Compound & System & Method & Remark & log10 of the uptake selectivity for Ru(0001) over SiO$_{2}$ (ratio of rates) at 150 °C & log10 of the uptake selectivity for Ru(0001) over SiO$_{2}$ (ratio of rates) at 250 °C & log10 of the uptake selectivity for Ru(0001) over SiO$_{2}$ (ratio of rates) at 350 °C \\
\hline
clean Ru(0001) surface versus an a-SiO$_{2}$ surface with 4.1 OH groups per nm² & initial uptake of HfCl4 after the inhibitor butanal (100 Pa; a layer with a one-molecule gap in each cell wherever it stays), precursor at 10 Pa & transition-state theory on r2SCAN+rVV10 (no better than guessing on published processes) & this method missed its lab check on sticking probabilities; first steps on ideal surfaces, not a film's selectivity; one patch of a glass that a learned potential made; the slab has a lower form; this approach missed its lab check on selectivity; uptake on Ru(0001) may be too high & 0.0 & 0.0 & 0.0 \\